{"compound": "Bi4O5F2", "space_group": "P21", "method": "r2SCAN", "mean atomic volume [Å³ per atom]": 17.9}
{"compound": "K2CaAs2O7", "space_group": "P21/c, no. 14", "method": "r²SCAN shifted to the HSE06 gap", "index of refraction at 589 nm for light polarized 27° from the c-axis": 1.64, "refractive index at 589 nm for light polarized along b": 1.66, "refractive index at 589 nm in a direction 43° from the a axis": 1.67}